Calculated properties

bare W(110), surface W atom (bonded to H and 10 W, and to N of the adsorbate; 0.2 Å above the adsorbate-free surface's top heavy atom) beside reacted Ti(NMe2)4 (split into C8H23N4Ti (on W) and H (on W)), coverage 0.88 per nm²; PBEsol ΔSCF on r²SCAN+rVV10 geometries (remark: its lab check passed, but had no case like this; other products may be lower); W 4f7/2 binding energy (referenced to the Fermi level, calibrated to one measured line): 31.39 eV; binding energy offset of the tungsten 4f7/2 photoemission peak from the substrate's own peak: 0.00 eV